Simulation summary

compound	symmetry	case	functional	dissolution energy of titanium [eV]	E_sol(Ti) at the solubility limit [eV]	ΔV per Ti atom [Å^3]
Hf5N4	R-3m	dilute Ti impurity	DFT (r2SCAN)	-0.47	0.07	-2.8
FeSi	Pm-3m	dilute Ti impurity	DFT (r2SCAN)	-1.45	0.13	4.2
Hf5Si4	P41212	dilute Ti impurity	DFT (r2SCAN)	-0.88	0.09	-4.9
Nb2GaC MAX phase	-	dilute Ti impurity	DFT (r2SCAN)	-1.41	0.00	0.3
AlB2-type ZrB2	P6/mmm	dilute Ti impurity	DFT (r2SCAN)	-2.90	0.44	-4.6
Ir2B	P63/mmc	dilute Ti impurity	DFT (r2SCAN)	-2.36	0.91	0.9